## TlVF3 (Pm-3m, #221)
PBEsol results
theoretical E_gap: 0.2 eV

## Zn2Pt4HfMg (P4/mmm, #123)
HISS results
theoretical E_gap: 0.0 eV